Simulation summary

aluminium nitride (AlN), strontium atom occupying an aluminum lattice site, net magnetization 2 μB (q = +1), 1 μB (q = 0)
functional: HSE06
remark: such values missed their lab check
emission bandwidth at 0 K for electron capture by a center of charge +1: 0.39 eV

hexagonal La2O3 (P-3m1), interstitial O, net spin 0 μB at charge 0 and 1 μB at charge -1, in a metastable form at charge -1
functional: r²SCAN
remark: one charge is never the lowest (negative U); depends on the cell's size; the host also self-traps holes; such values missed their lab check
emission bandwidth at 0 K for hole capture by a center of charge -1: 0.46 eV

4H-SiC (P63mc), N on C's site next to a vacancy of Si, on the hexagonal site of C and the quasi-cubic site of Si, net spin 1 μB at charge 0 and 2 μB at charge -1
functional: DD-r2SCAN
remark: may be a broken-symmetry spin state; such values missed their lab check
emission bandwidth at 0 K for electron capture by a center of charge 0: 0.33 eV
emission bandwidth at 0 K for hole capture by a center of charge -1: 0.36 eV

β-gallia (C2/m), carbon atom occupying an oxygen lattice site neighboring an oxygen vacancy, at O sites with 4 Ga neighbors (average 2.01 Å) and 3 Ga neighbors (average 1.87 Å), spin moment 1 μB in the +3 charge state and 0 μB in the +2 charge state
functional: HISS
remark: one charge is never the lowest (negative U); the pair isn't bound at some charges; such values missed their lab check
emission bandwidth at 0 K for electron capture by a center of charge +3: 0.59 eV

baddeleyite-type hafnium dioxide, yttrium atom occupying a hafnium lattice site neighboring an oxygen vacancy, O site with Hf coordination number 3 and average bond distance 2.08 Å, supercell moment 0 μB for charge -1, 1 μB for charge -2
functional: DD-r2SCAN
remark: the pair isn't bound at some charges; the host also self-traps holes; such values missed their lab check
emission bandwidth at 0 K for hole capture by a center of charge -2: 0.49 eV

α-aluminium oxide, oxygen divacancy, net magnetization 0 μB (q = 0), 1 μB (q = -1)
functional: HSE06
remark: such values missed their lab check
emission bandwidth at 0 K for hole capture by a center of charge -1: 0.64 eV

elemental silicon (Si), substitutional gallium dopant neighboring a substitutional indium dopant, net magnetization 1 μB (q = -1), 0 μB (q = -2)
functional: DD-r2SCAN
remark: the pair isn't bound at some charges; such values missed their lab check
emission bandwidth at 0 K for hole capture by a center of charge -2: 0.15 eV

ordered Hf0.5Zr0.5O2 (Pc), yttrium atom occupying a zirconium lattice site neighboring an oxygen vacancy, O site, 1 Hf + 2 Zr neighbours at a mean 2.11 Å, net moment 0 μB at charge +1 and 1 μB at charge 0
functional: HISS
remark: the host also self-traps holes; such values missed their lab check
emission bandwidth at 0 K for hole capture by a center of charge 0: 0.53 eV

indium(III) phosphide (InP), antisite indium on the phosphorus sublattice, net magnetization 2 μB (q = 0), 1 μB (q = -1)
functional: r²SCAN
remark: such values missed their lab check
emission bandwidth at 0 K for hole capture by a center of charge -1: 0.13 eV

tetragonal SrTiO3 (I4/mcm), Ir on Ti's site, net spin 1 μB at charge 0 and 0 μB at charge -1
functional: HSE06
remark: depends on the cell's size; may include a distortion of the host itself; such values missed their lab check
emission bandwidth at 0 K for electron capture by a center of charge 0: 0.53 eV

zinc-blende ZnS, cobalt atom occupying a zinc lattice site, net magnetization 3 μB (q = 0), 2 μB (q = -1)
functional: HISS
remark: such values missed their lab check
emission bandwidth at 0 K for electron capture by a center of charge 0: 0.20 eV
emission bandwidth at 0 K for hole capture by a center of charge -1: 0.21 eV

gallium(III) nitride (GaN), lithium atom occupying a gallium lattice site neighboring a scandium atom occupying a gallium lattice site, net magnetization 1 μB (q = -1), 0 μB (q = -2)
functional: HSE06
remark: such values missed their lab check
emission bandwidth at 0 K for electron capture by a center of charge -1: 0.47 eV
emission bandwidth at 0 K for hole capture by a center of charge -2: 0.33 eV

m-zirconium oxide, selenium atom occupying an oxygen lattice site, O site with Zr coordination number 3 and average bond distance 2.09 Å, supercell moment 1 μB for charge +3, 0 μB for charge +2
functional: HSE06
remark: it has rearranged away from the named sites; one charge is never the lowest (negative U); such values missed their lab check
emission bandwidth at 0 K for electron capture by a center of charge +3: 0.53 eV

indium gallium zinc oxide (InGaZnO4) (P2/m), tungsten atom occupying an indium lattice site neighboring fluorine in an interstitial position, cation-ordered structure, In site coordinated by 6 O, average distance 2.19 Å, total magnetic moment 0 μB for q = +2 and 1 μB for q = +1, metastable configuration for q = +1
functional: DD-r2SCAN
remark: such values missed their lab check
emission bandwidth at 0 K for hole capture by a center of charge +1: 0.46 eV

MgO (Fm-3m), Cr on Mg's site, net spin 2 μB at charge +2 and 3 μB at charge +1
functional: DD-r2SCAN
remark: such values missed their lab check
emission bandwidth at 0 K for electron capture by a center of charge +2: 0.77 eV

β-trisilicon tetranitride (P63/m), antisite silicon on the nitrogen sublattice neighboring hydrogen in an interstitial position, N site with Si coordination number 3 and average bond distance 1.74 Å, supercell moment 0 μB for charge +2, 1 μB for charge +1, metastable atomic arrangement for charge +2
functional: HISS
remark: one charge is never the lowest (negative U); the pair isn't bound at some charges; such values missed their lab check
emission bandwidth at 0 K for electron capture by a center of charge +2: 0.68 eV